Calculated properties

We ran optB88-vdW on rev-vdW-DF2 geometries on an ordered monolayer of the thiol C11H24S (R-SH → RS* + H*, R = undecyl, H* on a surface anion) on bare monoclinic HfO$_{2}$(-111) substrate (4.58 molecules per nm², 2 per cell) (remark: this kind of calculation missed its lab check; such changes were mostly too negative; protons moved, so the layer isn't quite the equation's product) and found that its Φ$_{coated}$ − Φ$_{uncoated}$ (step in E$_{vac}$ at zero band bending) is -0.81 eV. We ran r2SCAN+rVV10 on rev-vdW-DF2 geometries on an ordered monolayer of the carboxylic acid C5H10O2 (R-COOH → RCOO* + H*, R = butyl, H* on a surface anion) on bare (101) surface of anatase TiO$_{2}$ (3.45 molecules per nm², 2 per cell) (remark: this kind of calculation missed its lab check; such changes were mostly too negative) and found that its Φ$_{coated}$ − Φ$_{uncoated}$ (step in E$_{vac}$ at zero band bending) is -1.23 eV. When an ordered monolayer of the alcohol C4H10O (R-OH → RO* + H*, R = butyl, H* on a surface anion) on bare α-Al2O3(0001) (2.56 molecules per nm², 1 per cell) is calculated with r2SCAN+rVV10 on rev-vdW-DF2 geometries (remark: this kind of calculation missed its lab check; such changes were mostly too negative), the Φ$_{coated}$ − Φ$_{uncoated}$ (step in E$_{vac}$ at zero band bending) is -0.51 eV. We ran BEEF-vdW on rev-vdW-DF2 geometries on an ordered monolayer of the phosphonic acid C4H11O3P (R-PO(OH)2 → RPO3H* + H*, R = butyl, H* on a surface anion) on bare monoclinic ZrO$_{2}$(-111) substrate (2.25 molecules per nm², 1 per cell) (remark: this kind of calculation missed its lab check; such changes were mostly too negative; protons moved, so the layer isn't quite the equation's product) and found that its Φ$_{coated}$ − Φ$_{uncoated}$ (step in E$_{vac}$ at zero band bending) is -0.93 eV.